Simulation summary

protactinium (Pa) (space group I4/mmm), spin polarization neglected
functional: r²SCAN
E_form: 0.00 eV/atom